Compound; Space group; Case; Theory; Remark; Result
native copper oxide, modeled as Cu2O(100) with 5.6 bridging OH groups per nm², versus amorphous SiO2 with 4.1 OH groups per nm²; -; initial uptake of bis(tert-butylimido)bis(dimethylamido)molybdenum with no inhibitor, precursor supplied at 10 Pa; transition-state theory on r²SCAN+rVV10 (no better than guessing on published processes); "this method missed its lab check on sticking probabilities; first steps on ideal surfaces, not a film's selectivity; one patch of a glass that a learned potential made; the slab has a lower form; this approach missed its lab check on selectivity; uptake on SiO2 may be too high"; "log10 of the uptake rate on oxidised Cu over that on SiO2 (150 °C) 0.0; log10 of the uptake rate on oxidised Cu over that on SiO2 (250 °C) -0.6; log10 of the uptake rate on oxidised Cu over that on SiO2 (350 °C) -2.0"
Ti-doped m-ZrO2 (P21/c), 12.5 cat% Ti; -; zero external stress, random alloy modelled by one Zr28Ti4O64 SQS; HSE06 on r²SCAN+rVV10 geometries; not checked against measurements; energy relative to the polar Pca21 phase -63.6 meV per formula unit
methylated amorphous SiO2 as a model for SiOCH, with 2.8 Si–CH3 nm⁻² and 1.4 OH nm⁻²; -; "reaction [C5H9O2]* + Ru(EtCp)2 → EtCp* + [C5H9O2]Ru(EtCp) (Ru(EtCp)2 = bis(ethylcyclopentadienyl)ruthenium) at a full inhibitor layer of pivalic acid (bound by tBuCOOH + OH* → C5H9O2* + H2O; 0.7 per nm²), surface cell area 1.45 nm², p = 10 Pa"; transition-state theory on r²SCAN+rVV10; "not checked against measurements; a higher saddle may lie on the way; from a constrained structure, not a true saddle; one patch of a glass that a learned potential made; the slab may have a lower form; with estimated vibrations"; "log10 of the prefactor of the reaction from the adsorbed state in s⁻¹ (250 °C) 13.2; log10 of the rate constant of the reaction from the adsorbed state in s⁻¹ (250 °C) -27.5"
alpha-alumina; R-3c; pair made of nitrogen replacing oxygen and nitrogen replacing oxygen (N_O–N_O), defect charge +2, C1 point symmetry; RPBE at r²SCAN's lattice; -; bond length N-N (at the defect) 1.306 Å